First-principles data

* IrAl in Pm-3m, Sb diffusion via vacancies, occupying the Ir lattice site, associated with a missing Ir atom: RPBE on r2SCAN geometries (remark: not checked against measurements; an upper bound; activation energies built on it missed their lab check) migration energy for three-dimensional diffusion 3.70 eV, energy of the highest solute–vacancy exchange transition state above the lowest-energy solute–vacancy pair 1.13 eV
* bixbyite diindium trioxide, Cd-on-In substitution, at the In site with 6 O neighbors (average distance 2.19 Å), spin moment 2 μB in the +1 charge state and 1 μB in the 0 charge state: DD-r2SCAN + one-dimensional multiphonon theory with HSE06 coupling (remark: the same atoms are lower as another defect; other routes probably dominate; such values missed their lab check badly, and real capture can be far faster) direct non-radiative multiphonon capture cross-section for electrons at room temperature, defect initially in charge state +1 2.2e-23 cm²
* Sb_4 on clean β-Si3N4(0001), minimum-energy configuration found, non-reacted with the surface: GGA-PBEsol (remark: the same calculation in r2SCAN+rVV10 missed its lab check; the surface is metastable, as it has a lower form) energy gain per atom on clustering of isolated adatoms (positive if clustering is favorable) 0.89 eV, energy released per atom on forming the adsorbed cluster from free gas-phase atoms (positive if exothermic) 4.20 eV, E_2 + E_2 − EN (adsorbed clusters, N the total number of atoms) 0.80 eV
* transfer of one chlorine atom from Al(CH3)2Cl* to the surface, leaving Al(CH3)2*, on NiAl(110) (Al/Ni-terminated, 3.2 preadsorbed PF3/nm²), supercell area of 0.94 nm²: r2SCAN+rVV10//rev-vdW-DF2 (remark: the same calculation in rev-vdW-DF2 missed its lab check on clean surfaces' barriers; no saddle was found on the path) apparent barrier along the proposed path, referenced to the gas-phase reactant -0.97 eV, E_max(covered) − E_max(clean) along the proposed path, each referenced to the gas 0.18 eV
* HfCp(NMe2)3 adsorbed on hydroxylated monoclinic HfO2(001), with 7.6 bridging OH per nm², molecularly adsorbed at 0.95 per nm²: r2SCAN+rVV10 (remark: not checked against measurements; partly dissociated, with a bond stretched by over 18%; at best metastable, as a reacted form is lower in r2SCAN+rVV10) adsorption energy (negative if bound) -1.40 eV
* rock salt AlN with Be on 12.5% of the cation sites and Ge on 12.5% of the cation sites, stress-free, one quasi-random Al36Be6Ge6N48 cell: r2SCAN+rVV10 effective coordination of N atoms 5.5, mean bond length of nitrogen atoms 1.988 Å
* amorphous InZnO_x (In/Zn = 1/2), Zn atom (bonded to 5 O; 2.09 Å from the defect) at an O vacancy (charge +2; the missing O was bonded to 1 In and 3 Zn; nearest metals Zn at 2.0 Å, Zn at 2.1 Å, Zn at 2.5 Å, In at 2.8 Å and In at 2.9 Å): r²SCAN (remark: such values missed their lab check; a learned potential made the glass; includes a lasting rearrangement of the glass) C_Q(⁶⁷Zn) 17.3 MHz, quadrupole asymmetry parameter η 0.28
* C_O in the Mo(110)–m-HfO2(010)–Mo(110) capacitor stack, in the m-HfO2 dielectric, 9.8 Å from the terminating plane of the electrode at interface 1, first shell of 3 Hf, density per area 9.4×10¹³ cm⁻²: HSE (remark: one site in one model; a lone defect's would differ; not checked against measurements) formation energy at the electrode Fermi level, referenced to graphite and molecular O2 7.98 eV
* bare (0001)-oriented ruthenium surface, C atom (in C6H18N3Ti; bonded to 3 H and N; C-N 1.44 Å) of the adsorbed product of the step Ti(NMe2)4 → Ti(NMe2)3* + NMe2*, at a coverage of 0.99/nm²: PBEsol ΔSCF on r2SCAN+rVV10 geometries (remark: not checked against measurements; the product may have lower forms; the hole is probably overscreened in this small cell) core-level C 1s binding-energy shift (relative to C bonded to 3 H and N in gaseous Ti(NMe2)4, a mean over 8 such atoms, after adding the adsorbate-free surface's work function) -0.17 eV
* reaction MoO2(acac)2* → MoO(acac)2* + O* on Mo(110) precovered with 1.7 acac per nm², 1.75 nm² cell, acac: acetylacetonate: r2SCAN+rVV10//rev-vdW-DF2 (remark: the same calculation in rev-vdW-DF2 missed its lab check on clean surfaces' barriers; the saddle has no imaginary mode on a rigid slab; the layer rearranges into a higher form than its reference, and a lower one may exist; the search may have missed a lower arrangement of the layer) activation energy from the adsorbed reactant 0.85 eV, ETS relative to the gas-phase reactant -5.32 eV, change in transition-state energy from the clean surface, with both energies relative to the gas 1.11 eV
* a-InGaZnO (In:Ga:Zn = 5:1:6), In atom (bonded to 6 O at 2.10 to 2.25 Å), pristine, quenched model 6: r2SCAN with semicore states (remark: such values missed their lab check, which had only other elements; a learned potential made the glass; the sign means little, as η is near 1) nuclear quadrupole interaction constant C_Q(¹¹⁵In) -174 MHz
* a-InGaZnO (In:Ga:Zn = 3:2:1), Ga atom (neighbours O at 1.86, 1.87, 1.99 and 2.04 Å; H at 1.67 Å; nearest metal Zn at 2.85 Å; 1.67 Å from the defect) at interstitial H (charge -1; as H on metal; nearest metals Ga at 1.7 Å, Zn at 1.7 Å, Ga at 2.4 Å, In at 2.9 Å and In at 2.9 Å): LAK ΔSCF on r2SCAN geometries (remark: not checked against measurements; a learned potential made the glass; usually not the lowest form at this charge; without the cell's charged background, about 0.2 eV higher per unit of positive charge) Ga 2p XPS binding energy shift vs. the mean over Ga atoms in the defect-free film -0.30 eV
* amorphous Ga2O3, O atom (bonded to 3 Ga; 2.69 Å from the defect) (the lower in coupling of 2 such) at an O vacancy (charge +2; the missing O was bonded to 3 Ga; nearest metals Ga at 1.9 Å, Ga at 2.4 Å, Ga at 2.7 Å, Ga at 3.0 Å and Ga at 3.2 Å): LAK on r2SCAN geometries (remark: such values missed their lab check; a learned potential made the glass) oxygen-17 quadrupolar coupling C_Q 5.06 MHz
* amorphous Y2Si2O7 network, reaction Si-O + HF → Si-F + H-O of one molecule with one Si-O bond, lowest of all such bonds tested: PBE0-D3(BJ) on r2SCAN+rVV10 geometries (remark: the same calculation in r2SCAN+rVV10 missed its lab check on reaction energies; a learned potential made the glass; the search is unsure in glasses with a metal) net reaction energy E_rxn (reference: molecule in vacuum and empty glass matrix, negative values favorable) -1.30 eV
* decomposition SiF2N(CH3)2* → N(CH3)2* + SiF2* on MoSi2(110) (tetragonal, Mo/Si-terminated): harmonic transition-state theory on rev-vdW-DF2 (remark: this method missed its lab check on barriers) decadic logarithm of the forward rate coefficient in s⁻¹ at 200 °C 3.5, decadic logarithm of the forward rate coefficient in s⁻¹ at 300 °C 5.2, decadic logarithm of the forward rate coefficient in s⁻¹ at 400 °C 6.4, log10 of the backward rate constant in site⁻¹ s⁻¹ at 300 °C and unit coverages 8.1
* titanium disilicide in Fddd, interstitial Be atom: optB86b-vdW on r2SCAN geometries (remark: not checked against measurements) heat of solution of Be from bulk beryllium 0.89 eV